| formula | space group | system | functional | energy of formation [eV per atom] |
|---|---|---|---|---|
| HfTiNbN3 | P-3m1 | ordering with P-3m1 symmetry, 33% of pairs unlike | r2SCAN | -1.71 |
| W2Mo3N5 | P-6m2 | - | PET-MAD-S 1.6 (machine-learned potential) | -0.35 |